[vdW-DF3-opt1] Mn2Fe2Co (space group R-3m), (0001) surface, 9.9 Å film: surface energy σ = 3.0 J m-2
[LDA] SrPtCuAs2 (space group P4/nmm), neutral interstitial As, 30-atom host supercell: DOS near E_F (about ±0.4 eV) = 0.292 states/eV per atom
[r2SCAN+D4] Ga2SeS (space group P2/m), sheet, 1 layer (remark: doubtful): hole effective mass (harmonic mean over directions) = 3.241 m0
[r²SCAN] VCo6Ge (space group P4/mmm) (remark: doubtful): DOS near E_F (about ±0.4 eV) = 0.851 states/eV per atom, spin polarization near E_F = -54.56 %, maximum spin magnetic moment on a single atom = 1.744 Bohr magnetons
[r²SCAN] LaTeO4F (space group C2/m), (010) surface plane, 7.6 Å thick: E_vac − E_CBM = 3.9 eV
[PBEsol] Hg3ZnSe2Te2 (space group R3m) (remark: without LO-TO splitting): maximum zone-center phonon frequency (no LO-TO splitting) = 179 1/cm
[r²SCAN] Pt3Au (space group Pm-3m), Fe substituting for Au, 1 in 8: substitutional energy = -1.4 eV
[HISS] CoNi2Al4 (space group R-3m): DOS near E_F (about ±0.2 eV) = 0.127 states/eV per atom
[r²SCAN] iron tetranitride (space group P-1), (110) surface plane, 3.6 Å thick: valence band maximum below the vacuum level = 5.0 eV
[TM] GaAl3P3As (space group Amm2), neutral antisite As on the Al sublattice (next to 4 P), 32-atom cell, μ_i = μ_i(pure element) (remark: doubtful: it includes the strain energy of another functional's geometry): E_f = 2.7 eV
[LDA] CuSbTe (space group Pnma), (100) surface plane, 12.8 Å thick: E_vac − E_CBM = 4.2 eV
[r2SCAN+rVV10] Mg3CdZn4O8 (space group P3m1), neutral antisite Zn on the Mg sublattice (site 2 of 3), 48-atom cell, μ_i = μ_i(pure element): E_f = 2.4 eV
[HSE12s] Ge5Si2C (space group Cmm2), neutral antisite Ge on the C sublattice, 32-atom host supercell: DOS near E_F (about ±0.4 eV) = 0.017 states/eV per atom
[HSE06] La6AsP2Te3 (space group P-1), neutral Te monovacancy (site 1 of 2), 36-atom host supercell: DOS near E_F (about ±0.4 eV) = 0.391 states/eV per atom
[OFR2] W2Pt6Cu3Ag (space group I4mm) (remark: doubtful: it includes the strain energy of another functional's geometry): energy of mixing ΔE_mix (reference states: WPt3Cu2 and WPt3Ag2, both in space group P4/mmm) = 14.88 meV per atom
[r²SCAN] In3Sn (space group P4/mmm), neutral Sn monovacancy, 32-atom host supercell (remark: doubtful): DOS near E_F (about ±0.4 eV) = 0.464 states/eV per atom